monoclinic Hf2Te3 [P2_1/m] by r2SCAN+rVV10 -> reflectance (450 nm) 37 %, reflectance (550 nm) 34 %, reflectance (633 nm) 34 %, reflectance (650 nm) 34 %